Nb2N (P-31m), Na on Nb's site / DFT-r2SCAN / q_Bader(Na): 0.77 e / atomic magnetic moment of sodium: 0 Bohr magnetons / relaxation volume ΔV_rel: 1.3 Å³ / shortest Na-N interatomic distance: 2.25 angstrom
HfB2 (No. 191), Na(i) migration / DFT-r2SCAN / Bader charge on Na at the saddle point: 0.66 e / magnetic moment of Na at the transition state: 0 Bohr magnetons / transition-state relaxation volume: 18.3 Å³ / shortest Na–Hf separation in the transition-state geometry: 2.04 angstrom / shortest Na–B separation in the transition-state geometry: 2.15 angstrom
interstitial Na in amorphous Ti47N33O20, atom relaxed after insertion at the largest voids, unweighted mean over sites / DFT-r2SCAN (remark: a learned potential made the glass) / electrons lost by Na at its resting site (Bader analysis): 0.83 e / volume of the Bader basin of Na at its resting site: 7.0 Å³ / magnetic moment of Na at rest: 0 Bohr magnetons / nearest-neighbor distance of Na in the relaxed structure: 2.18 angstrom